{"formula": "a-In–Ga–Zn–O with cation ratio In:Ga:Zn = 10:1:1", "case": "In atom (bonded to 6 O; 3.60 Å from the defect) at an O vacancy (charge 0; the missing O was bonded to 2 Ga and 1 Zn; nearest metals Ga at 1.5 Å, Ga at 1.7 Å, Zn at 2.1 Å, Ga at 3.2 Å and In at 3.5 Å)", "xc": "r²SCAN", "remark": "such values missed their lab check, which had only other elements; a learned potential made the glass; it may ionize in a larger cell; the sign means little, as η is near 1", "QCC C_Q for In-115 [MHz]": -173, "EFG asymmetry parameter η": 0.93}
{"formula": "indium gallium oxide (amorphous, 3 In per 1 Ga)", "case": "In atom (bonded to 6 O at 2.08 to 2.45 Å), defect-free quenched configuration #7", "xc": "r2SCAN with semicore states", "remark": "such values missed their lab check, which had only other elements; a learned potential made the glass; the sign means little, as η is near 1", "QCC C_Q for In-115 [MHz]": 249}
{"formula": "amorphous In-Ga-Zn oxide (In:Ga:Zn = 1:2:1)", "case": "In atom (bonded to 6 O; 3.89 Å from the defect) at an O vacancy holding two H (charge 0; as two H on metals; the missing O was bonded to 2 Ga and 1 Zn; nearest metals Zn at 1.7 Å, Ga at 1.9 Å, Ga at 2.1 Å, Ga at 3.1 Å and Zn at 3.3 Å)", "xc": "HSE06 on r2SCAN geometries", "remark": "such values missed their lab check, which had only other elements; a learned potential made the glass; the sign means little, as η is near 1", "QCC C_Q for In-115 [MHz]": 208}
{"formula": "a-In–Ga–Zn–O with cation ratio In:Ga:Zn = 3:2:1", "case": "In atom (bonded to 5 O at 2.02 to 2.44 Å), defect-free quenched configuration #4", "xc": "LAK on r2SCAN geometries", "remark": "such values missed their lab check, which had only other elements; a learned potential made the glass", "QCC C_Q for In-115 [MHz]": -132}